Simulation summary

PbSc2B2O7 (space group R32, No. 155) was studied in vdW-DF-cx (remark: doubtful), where its electron band mass equals 1.92 m_0.

BiSb3Se4Te2 (space group Pm, No. 6) (-1.5% biaxial strain parallel to (001)) was studied in TPSS (remark: doubtful), where its electron band mass equals 0.12 m_0.

Sn2GeSi7 (space group Cm) (+1% biaxial strain in the (010) plane) was studied in DFT-PBE (remark: doubtful: the gap is so narrow that the bands may be inverted), where its electron band mass equals 0.26 m_0.

KLaSn2O6 (potassium lanthanum tin oxide) (space group Pmm2, No. 25) was studied in DFT (r2SCAN), where its electron band mass equals 0.24 m_0.

CsRbSn2Cl6 (space group P4/mmm) was studied in DFT-PBE, where its electron band mass equals 0.21 m_0.

Ga3AlPAs3 (space group Cm, No. 8) was studied in DFT-PBE, where its electron band mass equals 0.06 m_0.

ZrSi3O8 (space group C2/m, No. 12) was studied in DFT-PBEsol, where its electron band mass equals 1.07 m_0.

ordered Mg0.75Zn0.25S (space group C2/m, No. 12) (+1.2% biaxial strain parallel to (010)) was studied in DFT (LDA), where its electron band mass equals 0.31 m_0.

zirconium tetrabromide (space group P2/c, No. 13) was studied in GLLB-SC (remark: doubtful), where its electron band mass equals 2.64 m_0.

Na4ZrCO6 (space group C2) (-1.5% biaxial strain in the (010) plane) was studied in DFT (LDA), where its electron band mass equals 0.58 m_0.

HgIn2S4 (space group I-4) was studied in AM05, where its electron band mass equals 0.17 m_0.

BeTeO4 (space group I-4, No. 82) was studied in DFT-PBEsol, where its electron band mass equals 0.66 m_0.

magnesium titanate (space group P4mm, No. 99) was studied in DFT (LDA) (remark: doubtful), where its electron band mass equals 0.86 m_0.

Within DFT-PBEsol, a nanosheet of ordered Sb2Se2.5S0.5 is found to have an electron band mass of 0.25 m_0.

Within revPBE, KYHf2O6 (potassium yttrium hafnium oxide) (space group Amm2, No. 38) (lattice fixed to that of KLaHf2O6) is found to have an electron band mass of 1.30 m_0.

Within r2SCAN+rVV10, GaBN2 (space group P-62m, No. 189) (under 0.5 GPa) is found to have an electron band mass of 0.39 m_0.

magnesium tantalate (space group P4_2/mnm, No. 136) (-1.6% uniaxial strain parallel to [001]) was studied in DFT-PBEsol (remark: doubtful: the k-points may have missed a band edge, or a crossing of bands), where its electron band mass equals 1.28 m_0.

Pb2SSe (space group Pmm2) was studied in PW91, where its electron band mass equals 0.13 m_0.

Sr2ZrTiO6 (strontium zirconium titanium oxide) (space group Fm-3m, No. 225) was studied in GLLB-SC, where its electron band mass equals 0.79 m_0.

Within DFT-PBEsol, In2Al3B3N8 (space group Pm) is found to have an electron band mass of 0.32 m_0.

Within DFT-PBEsol, KLaHf2O6 (space group Amm2) is found to have an electron band mass of 0.64 m_0.

A nanosheet of aluminum monoselenide (lattice fixed to that of GaSe) was studied in DFT (r2SCAN), where its electron band mass equals 0.49 m_0.

Within DFT-PBEsol, PbSiC2 (space group P3m1) (remark: doubtful: the gap is so narrow that the bands may be inverted) is found to have an electron band mass of 0.30 m_0.

AgAlSSe (space group Cc, No. 9) was studied in DFT-PBE, where its electron band mass equals 0.17 m_0.

SbTiNbO6 (space group P-1, No. 2) (-1% biaxial strain parallel to (001)) was studied in DFT (r2SCAN) (remark: doubtful), where its electron band mass equals 2.39 m_0.

Within DFT (LDA), ordered In0.25Al0.75N (space group P3m1, No. 156) is found to have an electron band mass of 0.27 m_0.

Within DFT (LDA), Sr2HfTiO6 (strontium hafnium titanium oxide) (space group Amm2, No. 38) (-1% biaxial strain parallel to (001)) (remark: doubtful) is found to have an electron band mass of 2.15 m_0.

MgZnSn2O6 (magnesium zinc tin oxide) (space group R3, No. 146) (+0.75% biaxial strain parallel to (0001)) was studied in r2SCAN+D3(BJ), where its electron band mass equals 0.26 m_0.

Within DFT-PBE, ordered Mg0.6Cd0.4O (space group Immm, No. 71) (+1% biaxial strain parallel to (001)) is found to have an electron band mass of 0.25 m_0.

Within DFT-PBE, LaAuTi2O6 (lanthanum gold titanium oxide) (space group P4/mmm, No. 123) is found to have an electron band mass of 0.42 m_0.

ordered SnS1.5Se0.5 (space group P3m1, No. 156) was studied in GLLB-SC, where its electron band mass equals 0.38 m_0.

TiSi2N4 (space group R3m, No. 160) was studied in r2SCAN+rVV10, where its electron band mass equals 0.85 m_0.